Crystal	Symmetry	Case	Method	Remark	Result
ZB Ga0.75Sc0.25N containing 4.17% yttrium (cation basis)	-	unstressed, disorder represented by a single Ga34Sc12Y2N48 quasirandom cell	HSE06 on r²SCAN+rVV10 geometries	not checked against measurements	relative energy (wurtzite phase = 0) 68.9 meV per formula unit
O vacancy occupied by a single H atom in amorphous In-Ga-Zn-O (In:Ga:Zn = 1:4:1)	-	H attached to Ga (1.59 Å) and a second Ga (1.92 Å), 2.46 Å from the closest O, charge state q = 0	r²SCAN	a learned potential made the glass	QTAIM charge of H -0.46 e
amorphous In-Ga-Zn oxide (In:Ga:Zn = 1:3:6)	-	O atom (bonded to 1 In and 3 Zn at 2.01 to 2.33 Å), defect-free, quenched sample 4	LAK on r²SCAN geometries	such values missed their lab check; a learned potential made the glass	¹⁷O quadrupole coupling constant (C_Q) 3.98 MHz
stack of α-In2Se3-type In2S3 (fourfold side down), α-In2Se3-type In2S3 (fourfold side down) and α-In2Se3-type In2S3 (fourfold side up) (bottom to top) in AbBcA BcCaB CbAaC stacking	-	bottom-up stacking notation, uppercase anions	DFT-LDA	not checked against measurements; rough, as the gap is nearly or fully closed	valence-band maximum (VBM) vs. vacuum above the slab -5.426 eV; CB edge position vs. top vacuum level -5.558 eV
Ru	Fm-3m	Pt on Ru's site at the intrinsic stacking fault on (111)	r²SCAN (VASP)	-	relaxation volume far from the fault 1.6 Å^3
amorphous In-Ga-Zn oxide (In:Ga:Zn = 1:2:1)	-	O atom (neighbours Zn at 1.96 Å (which has 4 O), In at 2.10 Å (5 O), Ga at 2.14 Å (5 O), In at 2.16 Å (6 O)), defect-free, quenched sample 2, 1 eV broadening, energy scale calibrated to ZnO's measured peak	r²SCAN with a full core hole	such values missed their lab check; a learned potential made the glass	O K-edge XANES onset energy at σ = 0.25 Mb 531.97 eV; O K-edge XAS centroid (528–548 eV) 538.36 eV; oxygen K-edge absorption peak energy (1st of 2 peaks) 535.0 eV; absorption peak position E_peak at the O K edge (peak 2 of 2) 538.8 eV
slab model of the tetragonal HfO2 (101) surface (P42/nmc, free-standing, 6 cation layers)	-	indexed using lattice constants 3.6 × 3.6 × 5.2 Å, uncoated, 1 V_O and 1 Hf-site Ba per lateral cell of 45 Å², dopants confined to the outermost cation plane	LDA on r²SCAN+rVV10 geometries	the same calculation in r2SCAN+rVV10 missed its lab check; the doped film is only metastable; includes the doped film's leaving its phase with the dopants in the middle	segregation energy from the film's middle (negative if favorable) -2.281 eV per Ba
reaction Rh(CH3C(O)CHC(CH2)O)(acac)2* → Rh(acac)2* + CH3C(O)CHC(CH2)O* on Si-terminated MnP-type RhSi(011) (axes b < a < c)	-	acac: acetylacetonate	RPBE//rev-vdW-DF2	this method puts whole depositions too far uphill	ΔE_r (each adsorbed species calculated separately) -1.45 eV
gas-phase reaction BMe2Cl → BMe2 + Cl	-	-	ωB97M-V//PBE0-D3(BJ)	not checked against measurements	BDE_298 528.3 kJ/mol; ΔG (298 K, 1 bar) 486 kJ/mol; ΔG (500 K, 1 bar) 456 kJ/mol; ΔG (700 K, 1 bar) 427 kJ/mol
(3-dimethylaminopropyl)dimethylindium adsorbed on fluorinated bixbyite In2O3(111), with 10.1 F per nm²	-	coverage 0.56 per nm², reacted: split into InC2H6 (on F and O) and C5H12N (on O), 1 In-C and 1 In-N bonds opened	RPBE-D3//r²SCAN+rVV10	not checked against measurements; electrons probably enter the slab's conduction band, so it's sensitive to the cell and method; one of several forms of this termination; other products may be lower	reactive chemisorption energy, gas-phase reference (negative = exothermic) -2.17 eV
gas-phase dissociative electron attachment e⁻ + NiF(acac) → NiF⁻ + acac	-	acac: acetylacetonato	r²SCAN-D4//ωB97X-D3(BJ)	not checked against measurements; a ground state's spin is unsure	thermochemical reaction threshold ΔE(0 K) 2.90 eV
reactant complex of the gas-phase reaction CoCp(CO) + SiH3OH → CoH(OSiH3)Cp(CO)	-	triplet; second reactant: a molecular model of a lone silanol, in its smallest model; surface modeled: silica	ωB97M-V//ωB97X-D3(BJ)	not checked against measurements	H − H(separated reactants) at 298 K -30.2 kJ/mol
SO2 adsorbed on fluorinated monoclinic HfO2(-111), with 18.3 F per nm²	-	coverage 0.76 per nm², intact	ωB97M-V//r²SCAN+rVV10	not checked against measurements; the surface is metastable, as it has a lower form; a bond of the surface opens	adsorption energy (negative if bound) -0.73 eV
amorphous ternary oxide containing indium and gallium in a mole ratio of 1 to 5	-	Ga atom (with a share of the trapped electrons; neighbours O at 1.86, 1.88 and 1.91 Å; nearest metal Ga at 2.43 Å; 3.22 Å from the defect) at an O vacancy holding one H (charge -1; as H on metal; the missing O was bonded to 3 Ga; nearest metals Ga at 1.9 Å, Ga at 2.0 Å, Ga at 2.6 Å, Ga at 3.2 Å and Ga at 3.4 Å)	LAK on r²SCAN geometries	such values missed their lab check; a learned potential made the glass; metals trap two of the electrons, and in HSE06 such forms are almost never as stable as charge +1; the sign means little, as η is near 1	⁷¹Ga C_Q -26.4 MHz; η (EFG) 0.93
Ir(MeCp)(chd) adsorbed on Ir(111) precovered with 3.7 NH per nm²	-	1.61 nm² cell, chd: 1,3-cyclohexadiene	optB88-vdW//rev-vdW-DF2	the same calculation in rev-vdW-DF2 missed its lab check on clean surfaces; the search may have missed a lower arrangement of the layer	adsorption energy E_ads (negative = bound) -1.13 eV
amorphous 5:1:3 indium-gallium-zinc oxide	-	H atom (neighbours Zn at 1.72 Å (which has 4 O), In at 1.97 Å (5 O); nearest O at 2.50 and 2.63 Å) at interstitial H (charge -1; as H on metal; nearest metals Zn at 1.7 Å, In at 2.0 Å, In at 3.0 Å, Zn at 3.1 Å and In at 3.5 Å)	LAK on r²SCAN geometries	such values missed their lab check, which had only other elements; a learned potential made the glass; usually not the lowest form at this charge	NQCC C_Q for ²H 0.040 MHz; η (EFG) 0.81